First-principles data

| Crystal | Case | Functional | Remark | Contribution of the assigned motion to the band [%] |
|---|---|---|---|---|
| hydroxylated α-cristobalite SiO₂(101) (single silanols, 4.9 OH/nm²) | band of the Mo-Cl stretch of Cl bonded to Mo (mixed with the skeletal bend at Mo bonded to three Cl and two O; one mode per cell) at the reacting site after the step O-MoCl4* + H2O → O-MoCl3(OH)* + HCl (earlier: MoCl5 binds at O-H and loses Cl as HCl), 1.6 nm² per periodic cell | r2SCAN+rVV10 | the product may have lower forms; less sure, as it couples to atoms that were held | 63 |